Computed values

Compound	Symmetry	System	Functional	Remark	Result
Ge$_2$P$_2$Te	P$\bar{3}$m1	-	rSCAN	-	near-Fermi-level density of states (DOS, window half-width ≈ 0.2 eV) 0.411 states/eV per atom
bcc Cr(110) surface	-	10.0 Å thick film	GGA-PBE	doubtful	near-Fermi-level density of states (DOS, window half-width ≈ 0.2 eV) 0.998 states/eV per atom
RuCuAl2	P4/mmm	-	DFT-LDA	-	near-Fermi-level density of states (DOS, window half-width ≈ 0.2 eV) 0.310 states/eV per atom; ⟨v$_F$⟩ 6.474 10⁵ m/s
MnP-type NiGe	-	-	GGA-PBEsol	-	near-Fermi-level density of states (DOS, window half-width ≈ 0.2 eV) 0.295 states/eV per atom
RuIr	R-3m	(11-20) surface, 4.0 Å film	GGA-PBEsol	-	near-Fermi-level density of states (DOS, window half-width ≈ 0.2 eV) 1.233 states/eV per atom
Fe3CoPdNi	Amm2	-	GGA-PBE	-	near-Fermi-level density of states (DOS, window half-width ≈ 0.2 eV) 0.869 states/eV per atom; spin polarization near the Fermi level -65.77 %; maximum local spin moment 2.854 Bohr magnetons
HfTiSi$_2$(010) surface	P2$_1$/m	3.7 Å thick film	revPBE	-	near-Fermi-level density of states (DOS, window half-width ≈ 0.2 eV) 0.705 states/eV per atom
TaNbC$_2$(010) surface	C2/m	4.7 Å thick film	GGA-PBEsol	-	near-Fermi-level density of states (DOS, window half-width ≈ 0.2 eV) 0.620 states/eV per atom